Computed values

1. reaction of adsorbed MoO2Cl2 with adsorbed AlH3 to form adsorbed AlH3Cl and MoO2Cl on Mo(110): harmonic transition-state theory on rev-vdW-DF2 (remark: this method missed its lab check on barriers; a bond is so stretched that an adsorbate may be little more than its pieces; only an estimate, as no saddle converged) 300 °C reverse rate constant per site at unit coverages, log10(k/s⁻¹) 0.0
2. the reaction SiCl2I2* → SiCl2I* + I* on Si-terminated tetragonal MoSi2(112): harmonic transition-state theory on r²SCAN+rVV10//rev-vdW-DF2 (remark: the same calculation in rev-vdW-DF2 missed its lab check on barriers) 300 °C reverse rate constant per site at unit coverages, log10(k/s⁻¹) -2.5, log10 γ at 300 °C, γ = reaction probability per gas-surface collision -0.1